{"compound": "cubic SrMg2Y", "space_group": "Fm-3m, cubic", "method": "r2SCAN meta-GGA", "calculated bandgap [eV]": 0.0}
{"compound": "Au3Hg2In3Te8", "space_group": "P-4", "method": "r2SCAN meta-GGA", "ρ [g/cm3]": 7.215, "mean distance to the closest neighbouring atom [Å]": 2.772, "cell parameter a [Å]": 6.476, "unit-cell edge length c [Å]": 12.94, "average distance from the Au site to its 4 nearest neighbors [Å]": 2.742}